Computed values

aluminum nitride (AlN), C_{N}–Y_{Al}, charge 0, spin 1/2, about C3v symmetry, nucleus: N with 4 Al at 1.88 to 1.90 Å, 2.88 Å from the atom with the most spin, mean of 3 alike by DD-PBE0 on HSE06 geometries -> isotropic ¹⁴N hyperfine coupling a 7.19 MHz, axial ¹⁴N hyperfine coupling b (A∥ = a + 2b) 2.54 MHz, quadrupole coupling eQVzz/h of ¹⁴N 0.16 MHz, net spin on the atom (in its Voronoi cell) 0.045 electrons